* Ca4Ni [Ibam]: r2SCAN site moments (Ni) 0.23 μB
* TiVRu2 [P4/mmm, #123]: r2SCAN colour CIELAB (L*) 83, colour CIELAB (a*) -1, colour CIELAB (b*) -2, colour CIELAB (C*) 2